First-principles data

Q: What does LAK on r2SCAN geometries give for an In atom (bonded to 6 O; to 5 O without the defect; 2.51 Å from the defect) at interstitial H (charge +1; as a hydroxyl; nearest metals Ga at 2.4 Å, Zn at 2.5 Å, In at 2.5 Å, Zn at 2.7 Å and In at 2.7 Å) in amorphous In-Ga-Zn oxide (In:Ga:Zn = 4:2:3) (remark: such values missed their lab check, which had only other elements; a learned potential made the glass)?
A: The ¹¹⁵In quadrupolar coupling constant C_Q is -286 MHz.

Task: estimate the r2SCAN+rVV10 result for the reaction Ru(EtCp)2 → Ru(EtCp)* + EtCp* (Ru(EtCp)2 = bis(ethylcyclopentadienyl)ruthenium) at a full inhibitor layer of iodoethane (bound by EtI → C2H5* + I*; 2.7 per nm²), less one molecule per cell, on pristine Cu(111) (surface cell area 1.48 nm²) (remark: not checked against measurements; an unconfirmed saddle; the inhibitors move aside, over an unknown barrier).
Answer: TS energy relative to separated reactants 1.38 eV, activation energy E_a referenced to the adsorbed state 2.50 eV and shift of the transition-state energy by the inhibitor, inhibited less uninhibited surface, each at its best site 1.52 eV

Q: What does r²SCAN give for an In atom (with a share of the trapped electrons; neighbours O at 2.13, 2.15 and 2.16 Å; nearest metal Ga at 2.60 Å; 2.11 Å from the defect) at an O vacancy holding one H (charge -1; as H on metal; the missing O was bonded to 1 Ga and 3 Zn; nearest metals Zn at 2.0 Å, Ga at 2.0 Å, In at 2.1 Å, Zn at 2.8 Å and Ga at 2.9 Å) in InGaZnO4 (amorphous, quench rate = 3 K/ps) (remark: such values missed their lab check, which had only other elements; a learned potential made the glass; metals trap two of the electrons, and in HSE06 such forms are almost never as stable as charge +1)?
A: The ¹¹⁵In quadrupolar coupling constant C_Q is -342 MHz and the η_Q is 0.79.

Task: estimate the HSE06 on r2SCAN+rVV10 geometries result for a vacuum-separated HfO2 (001) slab containing 3 cation planes and constructed from the non-centrosymmetric orthorhombic structure (space group Pca2_1) (c as the polar axis, unpassivated) (remark: not checked against measurements; it may have no barrier to the lower form; only metastable).
Answer: E_vac(P+ face) − E_vac(P− face) -2.80 eV

Q: What does r2SCAN+rVV10 give for m-Hf0.5Zr0.5O2 (P21/c) (polar-phase (111) in-plane lattice, ε_∥ = -1%, this phase in its lowest-energy epitaxial orientation, single quasirandom Hf16Zr16O64 supercell) (remark: not checked against measurements; the monoclinic phase is strongly distorted)?
A: The energy above the polar Pca2_1 film is 31.8 meV per formula unit.

Task: estimate the RPBE on rescaled rev-vdW-DF2 geometries result for Ni substituting for one Ru atom 3.9 Å beneath the stepped Ru(10-15) surface (remark: the same calculation in rev-vdW-DF2 missed its lab check on pure metals).
Answer: substitution energy relative to bulk Ru and ferromagnetic bulk Ni 0.33 eV

Task: estimate the r2SCAN+rVV10 result for one Kr atom in normal-density SiO2 continuous random network generated by bond switching (single-cell bottleneck in a ring containing 10 silicon and 10 oxygen atoms, center-to-nearest-atom distance 2.59 Å in the pristine glass, closest approach 2.85 Å between Kr and O) (remark: this method missed its lab check on average over such films; the glass is a bond-switching model).
Answer: energy barrier for permeation from the gas phase to the highest saddle point on the most favourable path through the glass 0.67 eV, activation energy for diffusion, from the most stable site to the top of the easiest path through the glass 0.96 eV and ZPE-corrected minus uncorrected permeation barrier 0.02 eV

Q: What does r2SCAN+rVV10 give for a C atom (bonded to 2 O and C, and to O of the surface) of intact adsorbed acetic acid on hydroxylated wurtzite ZnO(0001), with 5.6 bridging OH per nm² (coverage 0.92 per nm²) (remark: the slab has an unscreened polarization field; at best metastable, as a reacted form is lower; a bond of the surface opens)?
A: The shortest C-O bond distance is 1.32 Å, the longest C-O bond distance is 1.49 Å, the length of the C–C bond is 1.52 Å, the adsorbate–substrate bond distance d(C–O) is 1.45 Å and the height h above the top non-H atom of the adsorbate-free slab is 1.1 Å.

Task: estimate the PBE0-D3(BJ)//ωB97X-D3(BJ) result for the gas-phase dissociative electron attachment e⁻ + La(NH2)2 → La(NH2)⁻ + NH2 (remark: not checked against measurements).
Answer: thermochemical threshold at 0 K 3.32 eV

Q: What does r2SCAN+rVV10 give for a surface Si atom (bonded to Cl and 2 Si, and to S of the adsorbate; 1.9 Å below the adsorbate-free surface's top heavy atom; one of 2 alike) beside adsorbed atomic S on Si(100)-(2×1), with one Cl on each dimer atom (coverage 0.85 per nm²) (remark: a bond of the surface opens)?
A: The bond length d(Si-Cl) is 2.04 Å, the length of the Si–Si bond is 2.34 Å and the Si–S bond length to the adsorbate is 2.13 Å.

Q: What does r2SCAN+rVV10 with HSE06 band edges give for iodine at the sulfur position (I_S) in tungstenite (WS2) (P6_3/mmc) (best-case growth conditions for incorporation, μ_I = -1.06 eV and μ_S = -1.37 eV with the elemental standard states as zero) (remark: not converged with the cell's size; the defect may not keep this charge in a larger cell; not checked against measurements)?
A: The formation energy at the VBM for charge state -2 is 6.39 eV.

Q: What does rev-vdW-DF2 give for an isolated Rh adatom on the bare RuAl(110) surface?
A: The closest Ru separation at the energetically most favourable adsorption site is 2.41 Å, the adsorption height at the most stable site, measured from the clean surface's topmost atom is 1.75 Å, the Bader charge in the most favourable adsorption site is -0.66 e and the absolute Hirshfeld spin moment of the adatom at its most stable site is 0.00 Bohr magnetons.